At the harmonic transition-state theory on rev-vdW-DF2 level, Br–H bond cleavage in adsorbed HBr, leaving Br* and H*, on HfN(100) with mixed Hf/N termination (remark: this method missed its lab check on barriers; probably too high; no saddle, as the path falls straight to the products; a reactant or product has no intact minimum) shows a log10 of the reverse rate coefficient in s⁻¹ per surface site at 300 °C, for unit coverages of the reacting species of -7.1.

At the harmonic transition-state theory on optB88-vdW//rev-vdW-DF2 level, the reaction RhH(CO)4* → RhH(CO)3* + CO* on Rh(111) (remark: the same calculation in rev-vdW-DF2 missed its lab check on barriers; a ligand is bound by another atom than usual; the barrier may be far too high, as the path may not begin at the reactant's lowest pose; it probably has a faster way to split) shows a log10 of the reverse rate coefficient in s⁻¹ per surface site at 300 °C, for unit coverages of the reacting species of 1.2.

At the harmonic transition-state theory on RPBE//rev-vdW-DF2 level, the elementary step HCOOH* ⟶ CHOH* + O* on a Ru(10-15) surface precovered with 4-isopropyltoluene at 0.6 nm⁻² (1.69 nm² cell, cymene: p-cymene) (remark: the barrier may be far too high, as the path may not begin at the reactant's lowest pose; the search may have missed a lower arrangement of the layer) shows a log10 of the reverse rate coefficient in s⁻¹ per surface site at 300 °C, for unit coverages of the reacting species of -1.8.

At the harmonic transition-state theory on optB88-vdW//rev-vdW-DF2 level, the reaction Cu(CH3CH(CH2)CH3)* + H* → Cu* + CH3CH(CH3)CH3* on Al/Cu-terminated θ-CuAl2(101) (remark: the same calculation in rev-vdW-DF2 missed its lab check on barriers; the barrier may be far too high, as the path may not begin at the reactant's lowest pose; the path may not begin at the reactant's pose) shows a log10 of the reverse rate coefficient in s⁻¹ per surface site at 300 °C, for unit coverages of the reacting species of -0.2.

According to harmonic transition-state theory on RPBE//rev-vdW-DF2, the surface reaction NiCl2_ad → NiCl_ad + Cl_ad on Si-terminated NiSi2(111) in the presence of 7.8 coadsorbed H per nm² (lateral cell area: 1.15 nm²) (remark: an adsorbed state may be short-lived; the layer rearranges into a higher form than its reference, and a lower one may exist) has a log10 of the reverse rate coefficient in s⁻¹ per surface site at 300 °C, for unit coverages of the reacting species of 5.5.

At the harmonic transition-state theory on optB88-vdW//rev-vdW-DF2 level, SiH2I2* → SiHI2* + H* on Co/Si-terminated CoSi(100) with 3.4 preadsorbed CO per nm² (lateral cell area: 1.17 nm²) (remark: the same calculation in rev-vdW-DF2 missed its lab check on clean surfaces' barriers) shows a log10 of the reverse rate coefficient in s⁻¹ per surface site at 300 °C, for unit coverages of the reacting species of 11.2 and a log10 of the reactive sticking probability at 300 °C, assuming no blocking by the layer of 0.0.

According to harmonic transition-state theory on optB88-vdW//rev-vdW-DF2, the reaction Ni(tmeda)Cl2* + SiH3* → Ni(tmeda)Cl* + SiH3Cl* on Ni/Si-terminated NiSi(010) (axes b < a < c) (tmeda: tetramethylethylenediamine) (remark: the same calculation in rev-vdW-DF2 missed its lab check on barriers; the path may rise further; only an estimate, as no saddle converged) has a log10 of the reverse rate coefficient in s⁻¹ per surface site at 300 °C, for unit coverages of the reacting species of 8.0.

According to harmonic transition-state theory on RPBE//rev-vdW-DF2, the reaction Ni(EtCp)2* → Ni(cyclo[C(CHCH3)CHCHCHCH])(EtCp)* + H* on Ni-terminated δ-Ni2Si(100) (axes b < a < c) (remark: an adsorbate's ring lies on the surface, and has nearly left its metal) has a log10 of the reverse rate coefficient in s⁻¹ per surface site at 300 °C, for unit coverages of the reacting species of -2.5.

According to harmonic transition-state theory on r2SCAN+rVV10//rev-vdW-DF2, the SiHCl2–Cl bond-breaking step SiHCl3* → SiHCl2* + Cl* on Si-terminated t-WSi2(112) with 4.8 CH3 nm⁻² preadsorbed (lateral cell area: 1.24 nm²) (remark: the same calculation in rev-vdW-DF2 missed its lab check on clean surfaces' barriers; the surface itself rearranges; the layer rearranges into a higher form than its reference, and a lower one may exist; the barrier may be too high, as the path starts above the reactants' lowest state) has a log10 of the reverse rate coefficient in s⁻¹ per surface site at 300 °C, for unit coverages of the reacting species of -0.8.

At the harmonic transition-state theory on RPBE//rev-vdW-DF2 level, the reaction Al(CH3)3* → Al(CH3)2* + CH3* on Al/Ni-terminated NiAl(110) precovered with 3.0 Me-amd per nm² (1.64 nm² cell, Me-amd: N,N'-dimethylacetamidinate) (remark: the saddle has no imaginary mode on a rigid slab) shows a log10 of the reverse rate coefficient in s⁻¹ per surface site at 300 °C, for unit coverages of the reacting species of 2.4 and a log10 of the reactive sticking probability at 300 °C, assuming no blocking by the layer of -39.4.

According to harmonic transition-state theory on RPBE//rev-vdW-DF2, the reaction MoCp2Cl2* + Al(CH3)3* → MoCp2Cl* + Al(CH3)3Cl* on Mo(110) (remark: a pose with a barely broken bond is lower; an adsorbate's ring lies on the surface, and has nearly left its metal; the barrier may be far too high, as the path may not begin at the reactant's lowest pose; only an estimate, as no saddle converged) has a log10 of the reverse rate coefficient in s⁻¹ per surface site at 300 °C, for unit coverages of the reacting species of -9.7.

According to harmonic transition-state theory on optB88-vdW//rev-vdW-DF2, the reaction Ti(N(CH3)2)3(Cp)* → Ti(cyclo[CCHCHCHCH])(N(CH3)2)3* + H* on Si-terminated C54-TiSi2(111) (remark: the same calculation in rev-vdW-DF2 missed its lab check on barriers; the surface itself rearranges) has a log10 of the reverse rate coefficient in s⁻¹ per surface site at 300 °C, for unit coverages of the reacting species of 3.8.

According to harmonic transition-state theory on rev-vdW-DF2, the dissociation of adsorbed SiH2I2 into adsorbed SiHI2 and H on Br-covered, Si-terminated tetragonal MoSi2(112) (6.5 Br nm⁻²) (lateral cell area: 1.24 nm²) (remark: this method missed its lab check on clean surfaces' barriers; the surface itself rearranges; the layer rearranges into a higher form than its reference, and a lower one may exist; the layer has a lower arrangement that the search missed) has a log10 of the reverse rate coefficient in s⁻¹ per surface site at 300 °C, for unit coverages of the reacting species of 0.3.

At the harmonic transition-state theory on rev-vdW-DF2 level, the decomposition of CH3NC(CH3)N* to CH3CNCH3* and N* on the Sc/Si-terminated (010) surface of ScSi indexed with c < a < b (remark: this method missed its lab check on barriers) shows a log10 of the reverse rate coefficient in s⁻¹ per surface site at 300 °C, for unit coverages of the reacting species of 7.6.

According to harmonic transition-state theory on RPBE//rev-vdW-DF2, the reaction SiH2Cl2* → SiH2Cl* + Cl* on Si-terminated TaSi2(10-12) precovered with 6.5 I per nm² (1.53 nm² cell) (remark: the surface itself rearranges; an adsorbed state may be short-lived; the layer rearranges into a higher form than its reference, and a lower one may exist; the search may have missed a lower arrangement of the layer) has a log10 of the reverse rate coefficient in s⁻¹ per surface site at 300 °C, for unit coverages of the reacting species of 9.3.

At the harmonic transition-state theory on rev-vdW-DF2 level, decomposition of Al(CH3)F* to Al(CH3)* + F* on Al/Rh-terminated RhAl(110) preloaded with 6.9 Al(CH3)/nm² (lateral cell area: 1.01 nm²) (remark: this method missed its lab check on clean surfaces' barriers; the surface itself rearranges; the layer rearranges into a higher form than its reference, and a lower one may exist; the saddle has no imaginary mode on a rigid slab) shows a log10 of the reverse rate coefficient in s⁻¹ per surface site at 300 °C, for unit coverages of the reacting species of 2.1.